Calculated properties

The reaction [C2H3O2]* + AlMe3 → Me* + [C2H3O2]AlMe2* (AlMe3 = trimethylaluminium) at a full inhibitor layer of acetic acid (bound by AcOH + OH* → C2H3O2* + H2O; 5.4 per nm²), less one molecule per cell, on a-Al2O3 with a surface OH coverage of 7.2 per nm² (lateral cell area: 1.11 nm²) was studied in HSE06-D3(BJ)//r2SCAN+rVV10 (remark: not checked against measurements; a chelated product may be lower; one patch of a glass that a learned potential made; other bonds change too; the reference layer relaxed to a lower form; the slab has a lower form), where its ΔE, separated reactants → adsorbed products equals -0.40 eV.
the second intermediate in the aqueous cleavage of the Si-O bond of Si(OH)3-OZr(OH)3 (a cluster model of a silicate of Zr) by HF with H3O⁺ (3 further explicit waters, etchant at 1 mol/L, its parts already together, associative path; at this point: adduct) was studied in ωB97M-V/SMD//B3LYP-D4, where its Si-O Wiberg bond order (bond to the leaving group) equals 0.47, its intrinsic atomic orbital (IAO) charge on the Si center equals 1.93 e, its IAO charge on the leaving O equals -0.84 e and its Si–F Wiberg index for the newly created bond equals 0.51.
dissociation of adsorbed CH2OH into HCHO* and H* on Al-terminated θ-CuAl2(001) was studied in harmonic transition-state theory on optB88-vdW//rev-vdW-DF2 (remark: the same calculation in rev-vdW-DF2 missed its lab check on barriers), where its log10 kf(200 °C) in s⁻¹ equals 9.8, its log10 kf(300 °C) in s⁻¹ equals 10.3, its log10 kf(400 °C) in s⁻¹ equals 10.6 and its lg(k_rev/s⁻¹) at 300 °C, site-normalised, unit coverages equals -0.7.
the dissociation of an isolated RhF(NH2) molecule into Rh(NH2) and F⁻ upon capture of a free electron was studied in ωB97M-V//ωB97X-D3(BJ) (remark: not checked against measurements; a ground state's spin is unsure), where its thermochemical threshold at 0 K equals 0.85 eV.